Simulation summary

strontium manganese nitride (Sr3MnN3) (P6_3/m), (0001) slab, 7.8 Å thick
functional: HSE
IP: 3.0 eV

Rb3HCl2 (P-3m1), (10-10) surface, 11.7 Å film
functional: mBEEF
IP: 3.9 eV

hexagonal LaBr3(0001) surface, 6.7 Å thick
functional: sX-LDA
IP: 7.3 eV

Ge3SeTe2(11-20) surface (P3m1), 10.2 Å thick
functional: GGA-PBEsol
IP: 4.7 eV

tin mercury selenide (Sn5HgSe6) (C2/m), (010) slab, 12.5 Å thick
functional: r²SCAN
IP: 4.5 eV

silver aluminum telluride (AgAlTe2) (Pmn2_1), (010) slab, 8.8 Å thick
functional: r²SCAN
IP: 5.0 eV

sodium yttrium thallium chloride (NaYTl2Cl6) (R-3), (11-20) slab, 11.3 Å thick
functional: HISS
IP: 7.9 eV

CdCs2AsH(100) surface (P2_1/m), 7.2 Å thick
functional: HSE
IP: 2.5 eV

Rb2PdF3Br (Amm2), (110) surface, 9.0 Å film
functional: r²SCAN
remark: doubtful: the cells may differ in a second way, such as a distortion that only some of them made, so their differences needn't come from the stated change
IP: 4.9 eV

YHOSe(110) surface (P2_1/m), 12.5 Å thick
functional: GGA-PBEsol
IP: 3.8 eV

ordered ZnS0.75Te0.25(11-20) surface (R3m), 5.9 Å thick
functional: r²SCAN
IP: 5.9 eV

TlO4Br(001) surface (Pnma), 3.8 Å thick
functional: HSE
IP: 8.5 eV

GeSbTe3 (R-3), free-standing 2D crystal, 1L
functional: HISS
IP: 5.4 eV

In3NP2(110) surface (Cmc2_1), 3.8 Å thick
functional: N12
IP: 5.2 eV

ordered Cd0.2Zn0.8Se0.8Te0.2(11-20) surface (R3m), 4.1 Å thick
functional: HISS+SOC
IP: 6.6 eV

Ca2B2SiO7(100) surface (P-42_1m), 3.5 Å thick
functional: r²SCAN+D4
IP: 6.2 eV

NaGeSb(10-10) surface (P6_3mc), 7.0 Å thick
functional: MS-PBEl
IP: 3.7 eV

ordered Hf0.5Zr0.5SSe, free-standing 2D crystal
functional: GGA-PBEsol
IP: 5.8 eV

antifluorite Mg2C(110) surface, 3.8 Å thick
functional: TASK
IP: 3.1 eV

MgHfAs2, (11-20) film, about 8 Å thick (on the ordered crystal's own axes), with P for the outermost As
functional: GGA-PBEsol
IP: 4.2 eV

ordered AgIn0.5Ga0.5SeTe(100) surface (C2), 12.5 Å thick
functional: r²SCAN
IP: 5.6 eV

PbBi2Po4 (R-3m), sheet, 2 layers
functional: DFT-LDA
IP: 4.6 eV

CuGe2P3(010) surface (Cc), 11.3 Å thick
functional: HSEsol
IP: 5.1 eV

BaSeS (Cmcm), free-standing 2D crystal, N = 3 layers
functional: HSE06+D3
IP: 5.1 eV